Calculations on one H2O molecule in glassy TiSi2O6 (at one cell's bottleneck, in a ring of 3 Ti, 6 Si and 9 O atoms, centred 2.05 Å from the nearest atom of the undisturbed glass, closest contact H to O 1.85 Å, at the transition state) with r2SCAN+rVV10 (remark: a learned potential made the glass; bonds of the glass change; a lower path may be missing) yield a harmonic wavenumber of the guest with the glass held still (7th highest mode) of 260 cm-1 and a harmonic wavenumber of the guest with the glass held still (8th highest mode) of 180 cm-1.

Calculations on Ti on Hf's site next to interstitial N in monoclinic HfO2 (P21/c) (net spin 1 μB at charge -2 and 0 μB at charge -3, in a metastable form at charge -2) with r2SCAN (remark: one charge is never the lowest (negative U); the same atoms are lower as another defect; such barriers missed their lab check, and real ones can be far lower) yield a classical capture barrier from the configuration-coordinate curves (electron capture at charge -2) of 0.26 eV and a Marcus capture barrier (electron capture at charge -2) of 0.12 eV.

With rev-vdW-DF2, we obtain for the band of the antisymmetric Si-N stretch of N bonded to three Si (mixed with the skeletal bend at Si bonded to three C and N; the higher in wavenumber of 2 such; one mode per cell) at the reacting site after the step SiMe3(NMe2) → SiMe3* + NMe2* on clean β-Si3N4(0001) slab (1.5 nm² cell) (remark: not checked against measurements; the product may have lower forms) an infrared intensity (per cell, field normal to the surface) of 12 km/mol.

With rev-vdW-DF2, we obtain for the band of the bend of OH bonded to Hf and Si (one mode per cell) at the reacting site after the step O-HfI3* + H2O → O-HfI2(OH)* + HI (earlier: HfI4 binds at O-H and loses I as HI) on low-cristobalite SiO2(101) (single-silanol coverage: 4.9 nm⁻²) (1.6 nm² cell) (remark: such values missed their lab check in r2SCAN+rVV10; the product may have lower forms) a harmonic wavenumber of 1177 cm-1.

With HSE06, we obtain for H-decorated B_Si near the interface of SiO2 on Si(001), interface model 3 (7.7 Å into the Si from interface 1) (remark: one site in one model; not checked against measurements) a passivation reaction energy (negative if exothermic) exchanging atoms with H2 molecules (Fermi level at mid-gap of Si) of 0.54 eV.

With CCSD(T)//ωB97X-D3(BJ), we obtain for the gas-phase dissociative ionization e⁻ + AuCl(PMe3) → Au(PMe3)⁺ + Cl + 2 e⁻ (remark: not checked against measurements) a thermochemical threshold energy at 0 K of 10.25 eV.

Calculations on Si-doped InAlP2 (P-4m2, 3.12% of In sites substituted, 3.4×10²⁰ cm⁻³) (ordered alloy, periodic array of neutral dopants, at the undoped r2SCAN lattice, no spin-orbit coupling) with TASK on r2SCAN geometries (remark: not checked against measurements; the band is ill-defined at some k-points) yield a band velocity relative to the undoped band's (corrected for the array's band folding, at the Fermi surface) of 0.90, a spectral weight kept by the unfolded band (at the Fermi surface) of 76 %, a share of the band on Si (at the Fermi surface) of 8.7 % and a share of the band on the replaced atom before doping (at the Fermi surface) of 1.2 %.

With PBEsol, we obtain for a 3-atom In nanocluster on a single-layer 1T-SnS2 nanosheet (lowest form found, unreacted with the surface) (remark: the same calculation in r2SCAN+rVV10 missed its lab check) a binding energy per atom against isolated adatoms (positive if bound) of -0.15 eV, an energy to detach one atom as an isolated adatom of -0.25 eV and a binding energy per atom against free atoms (positive if bound) of 2.43 eV.

With rev-vdW-DF2, we obtain for an ordered monolayer of the sulfonic acid C8H18O3S (R-SO3H → RSO3* + H*, R = octyl, H* on a surface anion) on bare (10-10) surface of GaN (2.43 molecules per nm², 2 per cell) (remark: this kind of calculation missed its lab check) a monolayer thickness (from the uncoated surface's top atom to the molecules', not counting H) of 7.4 Å.

With r2SCAN, we obtain for the (111) face of Cu3Au (No. 221) (L12 structure, 17.2 Å slab, relaxed in the 1×1 cell, cut between atomic planes 2.16 Å apart, with Cu and Au outermost on both sides, for the Au atom 2.23 Å below the outermost atom) an outward displacement from the bulk site of -0.03 Å, a lateral displacement from the bulk site of 0.00 Å, a Bader charge of -0.55 e and a shortest Au-Cu distance of 2.623 Å.

Calculations on non-polar orthorhombic (Pbcn) HfO2 with Ba on 6.25% of the cation sites and Ta on 12.5% of the cation sites (stress-free, one quasi-random Hf26Ta4Ba2O64 cell) with PBEsol (remark: not checked against measurements) yield a shortest edge of the pseudocubic cell of 4.933 Å, a middle edge of the pseudocubic cell of 5.225 Å and a longest edge of the pseudocubic cell of 5.671 Å.

With r2SCAN on HSE06 geometries, we obtain for cadmium on the tin site in rutile SnO2 (charge -1, spin 1/2, about C2h symmetry, nucleus: Cd with 6 O at 2.15 to 2.23 Å, part of the defect, 2.15 Å from the atom with the most spin) (remark: the isotropic part lacks core polarization) an isotropic ¹¹¹Cd hyperfine coupling a of 315 MHz and an axial ¹¹¹Cd hyperfine coupling b (A∥ = a + 2b) of -64.9 MHz.

Calculations on C substituting for Si close to the interface between Al2O3 and 4H-SiC(0001) (3.4 Å into the 4H-SiC from interface 1, the Si face, (0001), of 4H-SiC against Al2O3, at a site bonded to 4 C, Fermi level at the VBM of 4H-SiC, against graphite and Si) with HSE06 (remark: one site in one model; not checked against measurements) yield a formation energy (charge +1) of 4.26 eV, a formation energy (charge 0) of 3.94 eV, a formation energy (charge -1) of 7.58 eV and a formation energy (charge -2) of 10.73 eV.

Calculations on the gas-phase oxidative addition Ir(MeCp) + SiHCl3 → IrH(SiCl3)(MeCp) with ωB97M-V//ωB97X-D3(BJ) (remark: this method missed its lab check on transition metals' reaction enthalpies; strong spin-orbit coupling is left out; an atom bridges the metal and another atom in the product) yield a reaction enthalpy at 298 K of -360.6 kJ/mol, a Gibbs energy of reaction at 100 °C and 1 bar of -288.3 kJ/mol, a Gibbs energy of reaction at 200 °C and 1 bar of -268.1 kJ/mol, a Gibbs energy of reaction at 300 °C and 1 bar of -247.8 kJ/mol and a Gibbs energy of reaction at 400 °C and 1 bar of -227.6 kJ/mol.

Calculations on the reaction MoCl4* → MoCl3* + Cl* on Si-terminated tetragonal MoSi2(112) precovered with 6.5 CH3 per nm² (1.24 nm² cell) with harmonic transition-state theory on r2SCAN+rVV10//rev-vdW-DF2 (remark: the same calculation in rev-vdW-DF2 missed its lab check on clean surfaces' barriers; the surface itself rearranges; the layer rearranges into a higher form than its reference, and a lower one may exist; the layer has a lower arrangement that the search missed; may include a further rebuilding of the surface; may be too fast, as any rise to the separated fragments isn't counted) yield a log10 of the forward rate constant in s⁻¹ (200 °C) of 7.5, a log10 of the forward rate constant in s⁻¹ (300 °C) of 8.4 and a log10 of the forward rate constant in s⁻¹ (400 °C) of 9.0.

With r2SCAN, we obtain for a Zn atom (bonded to 4 O; 3.91 Å from the defect) at interstitial H (charge -1; as a hydroxyl; nearest metals Ga at 2.3 Å, Ga at 2.5 Å, Ga at 2.5 Å, Zn at 3.0 Å and Zn at 3.5 Å) in non-crystalline Ga-Zn oxide of metal composition Ga:Zn = 1:2 (remark: not checked against measurements; a learned potential made the glass; metals trap two of the electrons, and in HSE06 such forms are almost never as stable as charge +1; without the cell's charged background, about 0.2 eV higher per unit of positive charge; with the core hole its sign may differ) an initial-state Zn 1s binding-energy shift (relative to its element's mean in the defect-free film) of -0.16 eV and an initial-state Zn 1s binding-energy shift (relative to the same atom without the defect) of -0.09 eV.

Calculations on iron diffusion by exchange with a vacancy in MoP (No. 187) (on P's site, paired with a vacancy of P) with r2SCAN (remark: not checked against measurements) yield a solute-vacancy binding energy (positive if they attract) of 0.00 eV.

Calculations on randomly placed Cu atoms on Zr sites in ZrN (Fm-3m) (12.0 per 100 lattice sites, or 24% of the Zr sites) with PBEsol (remark: the lattice partly rebuilt itself on relaxing; not fully relaxed) yield a density of states at the Fermi level of 0.17 states/(eV atom).

With G0W0@ωB97X-D3(BJ)//ωB97X-D3(BJ), we obtain for gaseous Zr(tBu)(OMe)3 (name: (tert-butyl)trimethoxozirconium) (remark: not checked against measurements) a binding energy of occupied level 13 (counted from the highest, with levels of like energy grouped) of 15.4 eV, a binding energy of occupied level 14 (counted from the highest, with levels of like energy grouped) of 17.3 eV, a binding energy of occupied level 15 (counted from the highest, with levels of like energy grouped) of 21.7 eV, a binding energy of occupied level 16 (counted from the highest, with levels of like energy grouped) of 21.8 eV, a binding energy of occupied level 17 (counted from the highest, with levels of like energy grouped) of 24.4 eV and a binding energy of occupied level 18 (counted from the highest, with levels of like energy grouped) of 29.8 eV.

Calculations on interstitial Ru in alpha-Al2O3 (R-3c) (charge +1, spin 1/2, about Ci symmetry, nucleus: Al with 6 O at 1.84 to 1.97 Å, 3.67 Å from the atom with the most spin, mean of 2 alike) with r2SCAN on HSE06 geometries yield a net spin on the atom (in its Voronoi cell) of 0.001 electrons.

Calculations on Mn substituting for Ni at the Σ3 (111)[1-10] symmetric tilt grain boundary in fluorite NiSi2 (one solute atom per 0.88 nm²) with PBEsol (remark: not checked against measurements) yield a segregation energy from a substitutional site in bulk NiSi2 (negative if bound) (most stable site) of 1.77 eV.

Calculations on the reaction Ti(N(CH3)2)2Cl2* → Ti(CH3NCH2)(N(CH3)2)Cl2* + H* on Al-terminated Al3Ti(110) precovered with 8.6 Cl per nm² (1.4 nm² cell) with RPBE//rev-vdW-DF2 (remark: the surface itself rearranges; may include a further rebuilding of the surface; the layer is metastable) yield an energy of the transition state relative to the gas-phase reactant of 1.94 eV.

Calculations on an O atom (bonded to 3 Zn; 3.23 Å from the defect) at interstitial H (charge +1; as a hydroxyl; nearest metals Zn at 2.3 Å, Zn at 2.4 Å, Ga at 2.8 Å, Zn at 3.1 Å and Ga at 3.2 Å) in amorphous oxide with a metal composition of In:Ga:Zn = 1:1:2 with LAK on r2SCAN geometries (remark: such values missed their lab check; a learned potential made the glass) yield a quadrupole coupling C_Q of ¹⁷O of 5.07 MHz.

Calculations on HfS2 (No. 164) (1T polytype, in tension along [2-1-10], other stresses relaxed) with r2SCAN+rVV10 (remark: past the first instability in r2SCAN+rVV10; on a coarse k-mesh that may miss the band edges) yield a band gap (at r2SCAN+rVV10's highest stress) of 0.18 eV.